TPSS gives rhombohedral SnCdPb₂Te₄ [R3m] (remark: doubtful: it includes the strain energy of another functional's geometry) a formation energy of -0.35 eV per atom.
DFT (r2SCAN) gives tetragonal NiRuTi₂As₂ [I4̄2d] a formation energy of -0.82 eV per atom.
OFR2 predicts that Lu3Zn4Si2 [P-62m] has a formation energy of -0.57 eV per atom.
DFT (PBEsol) gives CaBi2SnO6 [P-6m2] a formation energy of -1.63 eV per atom.
PET-OMAD-S (machine-learned potential) gives WPd2Se6 [C2/m] (remark: doubtful: it includes the strain energy of another functional's geometry) a formation energy of -0.24 eV per atom.
PET-OMAD-S (machine-learned potential) gives orthorhombic InHgPdPt [Pmmm] a formation energy of -0.31 eV per atom.
RPA@r2SCAN predicts that tetragonal CuHf₂As₄ [P4̄m2] has a formation energy of -0.62 eV per atom.
r2SCAN+rVV10 predicts that KHgPS4 [I-4] (remark: doubtful: it relaxed to a cell whose proportions differ from the given one's by over 8%) has a formation energy of -0.60 eV per atom.
PET-OMat-S (machine-learned potential) predicts that orthorhombic FeMn₃Nb₄ [Pmmm] has a formation energy of -0.11 eV per atom.
r2SCAN+rVV10 predicts that Ir2AuCu21 [P2/m] (remark: doubtful: it includes the strain energy of another functional's geometry) has a formation energy of 0.05 eV per atom.
PET-OMat-S (machine-learned potential) predicts that orthorhombic Ru₂Ni₃Co₃ [Pmmm] has a formation energy of 0.12 eV per atom.
PBEsol+D3(BJ) gives Ca2PbBr6 [P-31m] a formation energy of -2.07 eV per atom.
MACE-MPA-0 (machine-learned potential) gives orthorhombic Cu₃Co₂Rh₂Ir [Fmmm] a formation energy of 0.13 eV per atom.
hybrid DFT (HSE06) predicts that cubic CuIrSc₂ [Fm3̄m] has a formation energy of -0.80 eV per atom.
DFT (PBEsol) predicts that tetragonal Ga₅CoZr [P4/mmm] has a formation energy of -0.48 eV per atom.
hybrid DFT (HSE06) predicts that trigonal ordered Na₀.₅Li₀.₅NbS₂ [P3̄m1] has a formation energy of -1.44 eV per atom.